Calculations on Ni₂Ge₃Si in Aem2, orthorhombic (under 3 GPa) with r²SCAN yield a maximum first-shell bond length around germanium of 3.105 Å and a dilatation ΔV/V of -2.177 %. With r²SCAN, we obtain for Mn₅CuGe₂ in Amm2, orthorhombic (under uniaxial strain of -1% in the [010] direction) a maximum first-shell bond length around germanium of 2.746 Å and an average strain perpendicular to the loading direction of 0.735 %.